Simulation summary

[r2SCAN+rVV10] β-Si3N4(0001) with 6.0 NH2 and 6.0 NH per nm², surface N atom (bonded to 2 H and 2 Si; donating 2 H bonds to N; 1.4 Å below the adsorbate-free surface's top heavy atom) beside the adsorbed product of the step N-H* + TaCl5 → N-TaCl4* + HCl, coverage 0.67 per nm² (remark: the product may have lower forms): min. N-H bond distance = 1.04 Å, d_max(N–H) = 1.05 Å, min. N-Si bond distance = 1.81 Å, d_max(N–Si) = 1.83 Å, shortest H···N distance as hydrogen-bond donor = 1.85 Å